Compound & Space group & Method & G0W0 Fermi surface complexity factor for electrons & G0W0 electron effective mass along the lightest direction [mₑ] & Electron effective mass m* from one-shot GW along the axis of largest mass [mₑ] & Assured electron Fermi-surface complexity factor Nv*K* at the G₀W₀ level & Assured G0W0 electron DOS effective mass [mₑ] \\
\hline
silver hexafluorosilicate (Ag2SiF6) & C2/m, #12 & G0W0 from r²SCAN & 1 & 0.49 & 0.59 & 1 & 0.54 \\